crystal; symmetry; system; theory; result
tantalum phosphide (TaP); I41md; Mo_Ta center, 1 out of 18; LDA; calculated gap between filled and empty levels 0.000 eV
indium manganese gallium fluoride (InMnGaF6); P312; (11-20) facet, d_slab = 10.9 Å; r²SCAN+rVV10; electron affinity 2.80 eV
CaAuAgIn intermetallic; F-43m; -; PET-OMAD-S (machine-learned potential); bulk modulus 69 GPa
HfPd2Cu; -; (100) film, about 8 Å thick ({110} on the underlying tetragonal axes); HSE06; work function 4.12 eV